crystal & space group & case & theory & remark & result \\
\hline
Ge2 In1 Na1 O6 & C2/c, No. 15 & P replacing O (2-fold site), 1 in 24 & PBEsol & - & energy of substitution 5.04 eV \\
Cu1 La3 & Pnma, No. 62 & - & optB86b-vdW & - & near-Fermi-level density of states (DOS, window half-width ≈ 0.4 eV) 1.353 states/eV per atom \\
As1 Ca1 Pt1 & P-6m2, No. 187 & Sr replacing Ca, 25% Sr & HSE06 & - & near-Fermi-level density of states (DOS, window half-width ≈ 0.4 eV) 0.362 states/eV per atom \\
Br4 Mg1 Pb1 & P2/m, No. 10 & - & HISS & - & calculated smallest direct gap 4.791 eV; harmonic mean of the directional hole effective masses 0.839 m0 \\
Mg5 P1 Rh6 & C2/m, No. 12 & Ni replacing Rh (13-fold site), 1 in 12 & PBEsol+DMFT & - & maximum dynamically screened moment of a d shell in the paramagnetic state 0.105 μ_B; max. instantaneous d moment 1.075 μ_B \\
Hf2TiVN4 & R-3m & (11-20) surface, 7.7 Å film & HSE06 & - & calculated E$_{gap}$ 0.00 eV \\
K2 P3 & Fddd, No. 70 & - & WC & - & calculated max. energy gap near E$_F$ 0.931 eV; calculated HOMO-LUMO gap 0.931 eV \\
Cu2 Hf1 S1 Se2 & C2/m, No. 12 & - & r2SCAN & - & harmonic mean of the directional hole effective masses 0.770 m0 \\
thortveitite-type In$_2$Ge$_2$O$_7$ & C2/m, No. 12 & Si replacing Ge, 1 in 6 & SevenNet-0 (machine-learned potential) & - & energy of substitution -3.27 eV \\
Hf2 Pt1 V3 & R-3m, No. 166 & neutral vacant Pt site, 24-atom cell & r2SCAN & - & near-Fermi-level density of states (DOS, window half-width ≈ 0.4 eV) 0.990 states/eV per atom \\
Au4 Ba1 In6 & P-6m2, No. 187 & Ag replacing In (11-fold site), 1 in 18 & vdW-DF2 & doubtful: it includes the strain energy of another functional's geometry & energy of substitution -0.17 eV \\
Au1 Br4 Tl1 & C2/m, No. 12 & Ga replacing Tl, 20% Ga & r²SCAN+rVV10 & - & cell length a 7.680 Å; cell parameter along the b axis 12.89 Å; unit cell dimension c 4.131 Å; doped-site bond distance d$_{avg}$, averaged over the 8 nearest neighbours 3.301 Å; ΔV$_{atom}$/V$_{atom}$ -1.014 % \\
Au1 Cu2 La1 & Cmcm, No. 63 & - & PBEsol & - & near-Fermi-level density of states (DOS, window half-width ≈ 0.4 eV) 0.536 states/eV per atom \\
YCo2Si2 & I4/mmm & - & PBEsol & - & near-Fermi-level density of states (DOS, window half-width ≈ 0.2 eV) 0.560 states/eV per atom \\
Bi1 Ir1 Ti6 & Pm-3, No. 200 & Cu replacing Ir, 1 in 4 & PBEsol & - & near-Fermi-level density of states (DOS, window half-width ≈ 0.4 eV) 1.123 states/eV per atom \\
Mn1 Pd10 & C2/m, No. 12 & - & r2SCAN & - & magnetization M 0.70 Bohr magnetons per atom \\